Calculated properties

According to r2SCAN+rVV10, the (11-20) face of RbPb2AsBr2 (P-6m2) (6.4 Å thick layer) has a calculated smallest direct gap of 0.849 eV.
At the HSE06@PBE level, the (110) surface of 3C-SiC (F-43m) (10.8 Å film, hydrogen-capped) shows a calculated smallest direct gap of 2.845 eV. Experiment gives bulk SiC (3C, F-43m) a smallest direct gap of 6.0 eV (298 K).